Calculated properties

r2SCAN shifted to the HSE06 gap predicts that hexagonal CsCaCO3F (P-62m, hexagonal) has a n_∞ of 1.59, a high-frequency dielectric constant of 2.52, a RI at 589 nm of 1.60, a long-wavelength birefringence of 0.097, a birefringence at 589 nm of 0.103 and a ν_d of 69. r2SCAN+U shifted to the HSE06 gap predicts that monoclinic nickel chromate (C2/m, monoclinic) has a n_∞ of 2.30, a high-frequency dielectric constant of 5.31, a RI at 589 nm of 2.44, a long-wavelength birefringence of 0.061, a birefringence at 589 nm of 0.058 and a ν_d of 12. r2SCAN shifted to the HSE06 gap predicts that hexagonal Sc3C2Br (P6_3/mmc, hexagonal) has a n_∞ of 3.23, a high-frequency dielectric constant of 10.4, a RI at 589 nm of 3.36, a long-wavelength birefringence of 0.289, a birefringence at 589 nm of 0.647 and an energy at which direct absorption first reaches 1 per micrometre of 1.37 eV. r2SCAN+rVV10 shifted to the HSE06 gap predicts that C12H14Cl2N6O4 (P-1) has a n_∞ of 1.73, a high-frequency dielectric constant of 2.99, a RI at 589 nm of 1.77, a long-wavelength birefringence of 0.260, a birefringence at 589 nm of 0.291 and a ν_d of 24.